When tetragonal K4US5 (I4, No. 79) is calculated with r²SCAN+rVV10, the m*_DOS (electrons) is 38 m_e, the effective density of states at the conduction band edge at room temperature is 5.9e+21 cm^-3, the energy separation between the two lowest conduction bands is 0.14 eV, the hole effective mass mh* is 6.8 m_e, the DOS effective mass m*_DOS (holes) is 5.9 m_e and the effective valence band density of states (300 K) is 3.6e+20 cm^-3.
We ran r²SCAN+rVV10 on monoclinic C10H10Cl2N2O4 (P2_1/c, No. 14) and found that its m*_DOS (electrons) is 9.6 m_e, its effective density of states at the conduction band edge at room temperature is 7.5e+20 cm^-3, its energy separation between the two lowest conduction bands is 0.00 eV, its hole effective mass mh* is 7.0 m_e, its DOS effective mass m*_DOS (holes) is 7.8 m_e and its effective valence band density of states (300 K) is 5.5e+20 cm^-3.
When cubic Ru2HfSi (Fm-3m, No. 225) is calculated with DFT-r2SCAN, the m*_DOS (electrons) is 3.4 m_e, the effective density of states at the conduction band edge at room temperature is 1.6e+20 cm^-3, the energy separation between the two lowest conduction bands is 0.00 eV, the hole effective mass mh* is 0.15 m_e, the DOS effective mass m*_DOS (holes) is 0.38 m_e and the effective valence band density of states (300 K) is 5.9e+18 cm^-3.
When monoclinic barium pyrovanadate (C2/m, No. 12) is calculated with DFT-r2SCAN, the m*_DOS (electrons) is 7.3 m_e, the effective density of states at the conduction band edge at room temperature is 5e+20 cm^-3, the energy separation between the two lowest conduction bands is 0.00 eV, the hole effective mass mh* is 4.4 m_e, the DOS effective mass m*_DOS (holes) is 4.7 m_e and the effective valence band density of states (300 K) is 2.6e+20 cm^-3.
We ran r²SCAN+rVV10 on monoclinic Ca2CeThP4 (P2/m, No. 10) and found that its m*_DOS (electrons) is 8.9 m_e, its effective density of states at the conduction band edge at room temperature is 6.7e+20 cm^-3, its energy separation between the two lowest conduction bands is 0.01 eV, its hole effective mass mh* is 1.0 m_e, its DOS effective mass m*_DOS (holes) is 1.5 m_e and its effective valence band density of states (300 K) is 4.7e+19 cm^-3.
When monoclinic RbCrUO6 (P2_1/c, No. 14) is calculated with r²SCAN+U, the m*_DOS (electrons) is 19 m_e, the effective density of states at the conduction band edge at room temperature is 2.1e+21 cm^-3, the energy offset of the next same-spin conduction band is 0.02 eV, the hole effective mass mh* is 43 m_e, the DOS effective mass m*_DOS (holes) is 17 m_e and the effective valence band density of states (300 K) is 1.7e+21 cm^-3.
When monoclinic PbMoF5 (C2/c, No. 15) is calculated with r²SCAN+U, the m*_DOS (electrons) is 1.4 m_e, the effective density of states at the conduction band edge at room temperature is 4.1e+19 cm^-3, the energy offset of the next same-spin conduction band is 0.32 eV, the DOS effective mass m*_DOS (holes) is 18 m_e, the effective valence band density of states (300 K) is 1.9e+21 cm^-3 and the spacing between the uppermost valence band and the next one of like spin is 0.12 eV.
When monoclinic Na2Sr3NpS6 (C2/m, No. 12) is calculated with r²SCAN+rVV10, the m*_DOS (electrons) is 9.1 m_e, the effective density of states at the conduction band edge at room temperature is 6.9e+20 cm^-3, the energy offset of the next same-spin conduction band is 0.03 eV, the hole effective mass mh* is 9.8 m_e, the DOS effective mass m*_DOS (holes) is 11 m_e and the effective valence band density of states (300 K) is 8.9e+20 cm^-3.
We ran r²SCAN+rVV10 on rhombohedral Rb3Au3As2 (R-3m, No. 166) and found that its m*_DOS (electrons) is 0.39 m_e, its effective density of states at the conduction band edge at room temperature is 6.2e+18 cm^-3, its energy separation between the two lowest conduction bands is 0.59 eV, its hole effective mass mh* is 0.77 m_e, its DOS effective mass m*_DOS (holes) is 2.8 m_e and its effective valence band density of states (300 K) is 1.2e+20 cm^-3.
When CaCuCmO3Cl (P4/nmm) is calculated with DFT-r2SCAN, the m*_DOS (electrons) is 2.7 m_e, the effective density of states at the conduction band edge at room temperature is 1.1e+20 cm^-3, the energy offset of the next same-spin conduction band is 0.00 eV, the hole effective mass mh* is 8.3 m_e, the DOS effective mass m*_DOS (holes) is 7.4 m_e and the effective valence band density of states (300 K) is 5e+20 cm^-3.
We ran r²SCAN+rVV10 on monoclinic Rb3ErAc2Se6 (C2/m, No. 12) and found that its m*_DOS (electrons) is 1.1 m_e, its effective density of states at the conduction band edge at room temperature is 3e+19 cm^-3, its energy separation between the two lowest conduction bands is 0.29 eV, its hole effective mass mh* is 1.2 m_e, its DOS effective mass m*_DOS (holes) is 2.0 m_e and its effective valence band density of states (300 K) is 7.2e+19 cm^-3.
When cubic Cs2BaZnF6 (Fm-3m, No. 225) is calculated with DFT-r2SCAN, the m*_DOS (electrons) is 0.44 m_e, the effective density of states at the conduction band edge at room temperature is 7.4e+18 cm^-3, the energy separation between the two lowest conduction bands is 1.18 eV, the hole effective mass mh* is 2.0 m_e, the DOS effective mass m*_DOS (holes) is 15 m_e and the effective valence band density of states (300 K) is 1.4e+21 cm^-3.
When monoclinic sulfuric acid (C2/c, No. 15) is calculated with r²SCAN+rVV10, the m*_DOS (electrons) is 0.54 m_e, the effective density of states at the conduction band edge at room temperature is 1e+19 cm^-3, the energy separation between the two lowest conduction bands is 1.79 eV, the hole effective mass mh* is 4.6 m_e, the DOS effective mass m*_DOS (holes) is 6.9 m_e and the effective valence band density of states (300 K) is 4.6e+20 cm^-3.
We ran r²SCAN+rVV10 on monoclinic Rb3YAc2S6 (C2/m, No. 12) and found that its m*_DOS (electrons) is 1.2 m_e, its effective density of states at the conduction band edge at room temperature is 3.1e+19 cm^-3, its energy separation between the two lowest conduction bands is 0.38 eV, its hole effective mass mh* is 2.2 m_e, its DOS effective mass m*_DOS (holes) is 3.3 m_e and its effective valence band density of states (300 K) is 1.5e+20 cm^-3.
We ran r²SCAN+rVV10 on triclinic C10H12ClNO3S (P-1, No. 2) and found that its m*_DOS (electrons) is 5.5 m_e, its effective density of states at the conduction band edge at room temperature is 3.2e+20 cm^-3, its energy separation between the two lowest conduction bands is 0.19 eV, its hole effective mass mh* is 15 m_e, its DOS effective mass m*_DOS (holes) is 10 m_e and its effective valence band density of states (300 K) is 8.1e+20 cm^-3.
We ran DFT-r2SCAN on cubic Fr2TlGdF6 (Fm-3m, No. 225) and found that its m*_DOS (electrons) is 28 m_e, its effective density of states at the conduction band edge at room temperature is 3.8e+21 cm^-3, its energy offset of the next same-spin conduction band is 0.05 eV, its ΔE from CBM to opposite-spin CBM is 0.09 eV, its hole effective mass mh* is 1.0 m_e and its DOS effective mass m*_DOS (holes) is 1.5 m_e.
When RbCaAs (P4/nmm) is calculated with r²SCAN+rVV10, the m*_DOS (electrons) is 0.26 m_e, the effective density of states at the conduction band edge at room temperature is 3.4e+18 cm^-3, the energy separation between the two lowest conduction bands is 0.73 eV, the hole effective mass mh* is 3.1 m_e, the DOS effective mass m*_DOS (holes) is 7.4 m_e and the effective valence band density of states (300 K) is 5e+20 cm^-3.
When trigonal NiHfTeO6 (P-31c, No. 163) is calculated with r²SCAN+U, the m*_DOS (electrons) is 0.50 m_e, the effective density of states at the conduction band edge at room temperature is 9e+18 cm^-3, the energy offset of the next same-spin conduction band is 0.45 eV, the hole effective mass mh* is 3.4 m_e, the DOS effective mass m*_DOS (holes) is 11 m_e and the effective valence band density of states (300 K) is 9.2e+20 cm^-3.
We ran r²SCAN+rVV10 on tetragonal Cd2SbAt (I-42d, No. 122) and found that its m*_DOS (electrons) is 0.069 m_e, its effective density of states at the conduction band edge at room temperature is 4.5e+17 cm^-3, its energy separation between the two lowest conduction bands is 1.67 eV, its hole effective mass mh* is 0.62 m_e, its DOS effective mass m*_DOS (holes) is 2.7 m_e and its effective valence band density of states (300 K) is 1.1e+20 cm^-3.
When cubic RbK2CrH6 (Fm-3m, No. 225) is calculated with DFT-r2SCAN, the m*_DOS (electrons) is 2.0 m_e, the effective density of states at the conduction band edge at room temperature is 7e+19 cm^-3, the energy offset of the next same-spin conduction band is 0.41 eV and the spacing between the uppermost valence band and the next one of like spin is 0.00 eV.
We ran r²SCAN+rVV10 on trigonal Bi4GeTe7 (P-3m1, No. 164) and found that its m*_DOS (electrons) is 0.71 m_e, its effective density of states at the conduction band edge at room temperature is 1.5e+19 cm^-3, its energy separation between the two lowest conduction bands is 0.01 eV, its hole effective mass mh* is 0.27 m_e, its DOS effective mass m*_DOS (holes) is 0.31 m_e and its effective valence band density of states (300 K) is 4.4e+18 cm^-3.
When rhombohedral KCrSe2 (R3m, No. 160) is calculated with DFT-r2SCAN, the m*_DOS (electrons) is 1.1 m_e, the effective density of states at the conduction band edge at room temperature is 2.8e+19 cm^-3, the energy offset of the next same-spin conduction band is 0.80 eV, the ΔE from CBM to opposite-spin CBM is 0.83 eV, the hole effective mass mh* is 2.5 m_e and the DOS effective mass m*_DOS (holes) is 3.9 m_e.
We ran DFT-r2SCAN on tetragonal Ti2FePdSb2 (I-42d, No. 122) and found that its m*_DOS (electrons) is 2.8 m_e, its effective density of states at the conduction band edge at room temperature is 1.2e+20 cm^-3, its energy offset of the next same-spin conduction band is 0.00 eV, its ΔE from CBM to opposite-spin CBM is 0.01 eV, its hole effective mass mh* is 1.2 m_e and its DOS effective mass m*_DOS (holes) is 2.9 m_e.
When monoclinic KLiSrBr4 (P2_1/m, No. 11) is calculated with r²SCAN+rVV10, the m*_DOS (electrons) is 0.37 m_e, the effective density of states at the conduction band edge at room temperature is 5.6e+18 cm^-3, the energy separation between the two lowest conduction bands is 0.90 eV, the hole effective mass mh* is 1.2 m_e, the DOS effective mass m*_DOS (holes) is 2.5 m_e and the effective valence band density of states (300 K) is 1e+20 cm^-3.
When SiH2Se (Pnna) is calculated with r²SCAN+rVV10, the m*_DOS (electrons) is 1.1 m_e, the effective density of states at the conduction band edge at room temperature is 3.1e+19 cm^-3, the energy separation between the two lowest conduction bands is 0.05 eV, the hole effective mass mh* is 1.0 m_e, the DOS effective mass m*_DOS (holes) is 1.1 m_e and the effective valence band density of states (300 K) is 2.8e+19 cm^-3.
When monoclinic CsAgCdBr4 (P2_1/m, No. 11) is calculated with r²SCAN+rVV10, the m*_DOS (electrons) is 0.36 m_e, the effective density of states at the conduction band edge at room temperature is 5.5e+18 cm^-3, the energy separation between the two lowest conduction bands is 1.28 eV, the hole effective mass mh* is 1.6 m_e, the DOS effective mass m*_DOS (holes) is 5.4 m_e and the effective valence band density of states (300 K) is 3.1e+20 cm^-3.
When Au2Al2SeS3 (C2) is calculated with DFT-r2SCAN, the m*_DOS (electrons) is 0.56 m_e, the effective density of states at the conduction band edge at room temperature is 1.1e+19 cm^-3, the energy separation between the two lowest conduction bands is 0.14 eV, the hole effective mass mh* is 0.83 m_e, the DOS effective mass m*_DOS (holes) is 1.0 m_e and the effective valence band density of states (300 K) is 2.5e+19 cm^-3.
When monoclinic Sr2Co(CO3)F5 (P2_1/c, No. 14) is calculated with r²SCAN+U, the m*_DOS (electrons) is 26 m_e, the effective density of states at the conduction band edge at room temperature is 3.3e+21 cm^-3, the energy separation between the two lowest conduction bands is 0.00 eV, the hole effective mass mh* is 7.9 m_e, the DOS effective mass m*_DOS (holes) is 12 m_e and the effective valence band density of states (300 K) is 9.9e+20 cm^-3.
We ran DFT-r2SCAN on monoclinic Cs2Al2O3F2 (C2/m, No. 12) and found that its m*_DOS (electrons) is 0.43 m_e, its effective density of states at the conduction band edge at room temperature is 7e+18 cm^-3, its energy separation between the two lowest conduction bands is 1.13 eV, its hole effective mass mh* is 6.1 m_e, its DOS effective mass m*_DOS (holes) is 8.0 m_e and its effective valence band density of states (300 K) is 5.7e+20 cm^-3.
When ScAl7N8 (Cm) is calculated with DFT-r2SCAN, the m*_DOS (electrons) is 0.31 m_e, the effective density of states at the conduction band edge at room temperature is 4.4e+18 cm^-3, the energy separation between the two lowest conduction bands is 0.48 eV, the hole effective mass mh* is 3.2 m_e, the DOS effective mass m*_DOS (holes) is 8.4 m_e and the effective valence band density of states (300 K) is 6.1e+20 cm^-3.
We ran r²SCAN+rVV10 on orthorhombic KP5 (Pmc2_1, No. 26) and found that its m*_DOS (electrons) is 1.0 m_e, its effective density of states at the conduction band edge at room temperature is 2.6e+19 cm^-3, its energy separation between the two lowest conduction bands is 0.55 eV, its hole effective mass mh* is 2.4 m_e, its DOS effective mass m*_DOS (holes) is 3.0 m_e and its effective valence band density of states (300 K) is 1.3e+20 cm^-3.
When trigonal TlPbAsF6 (P3, No. 143) is calculated with r²SCAN+rVV10, the m*_DOS (electrons) is 5.1 m_e, the effective density of states at the conduction band edge at room temperature is 2.8e+20 cm^-3, the energy separation between the two lowest conduction bands is 1.50 eV, the hole effective mass mh* is 4.8 m_e, the DOS effective mass m*_DOS (holes) is 5.7 m_e and the effective valence band density of states (300 K) is 3.4e+20 cm^-3.